At the MACE-MPA-0 (machine-learned potential) level, HfNb₃O₈ (Pmmm, no. 47) shows a lowest Γ-point phonon frequency excluding acoustic modes (imaginary reported as negative) of 33.68 cm-1.
In experiments on unstrained KHF2 (I4/mcm), the refractive index is 1.352 (at 589 nm, middle principal value). According to DFT (LDA), KHF2 (I4/mcm) (+2.4% biaxial strain in the (110) plane) has a lowest Γ-point phonon frequency excluding acoustic modes (imaginary reported as negative) of 104.6 cm-1, an average high-frequency dielectric constant of 2.001 and a zero-frequency electronic refractive index (directional average) of 1.415.
According to DFT (PBEsol), Ga₂AlPAs₂ (P3m1, no. 156) (biaxially strained by -1.5% in the (11-20) plane) has a lowest Γ-point phonon frequency excluding acoustic modes (imaginary reported as negative) of 52.96 cm-1.
At the SevenNet-0+D3(BJ) (machine-learned potential) level, PbCd₅S₃Se₃ (Cm, no. 8) shows a lowest Γ-point phonon frequency excluding acoustic modes (imaginary reported as negative) of 11.78 cm-1.
According to CHGNet 0.3.0 (machine-learned potential), IrCu₂ (P-3m1, no. 164) (biaxially strained by -4.5% in the (0001) plane) has a lowest Γ-point phonon frequency excluding acoustic modes (imaginary reported as negative) of 66.22 cm-1.
At the Tersoff (force field) level, ordered Si₀.₅Ge₀.₅ (P3m1, no. 156) (uniaxial [0001] strain of +1.5%) shows a lowest Γ-point phonon frequency excluding acoustic modes (imaginary reported as negative) of 56.62 cm-1.
At the PET-OMat-S (machine-learned potential) level, chalcopyrite magnesium silicon arsenide shows a lowest Γ-point phonon frequency excluding acoustic modes (imaginary reported as negative) of 76.55 cm-1.
At the PET-OMat-S (machine-learned potential) level, Mg₆As₃Bi (R-3m, no. 166) shows a lowest Γ-point phonon frequency excluding acoustic modes (imaginary reported as negative) of -60.73 cm-1.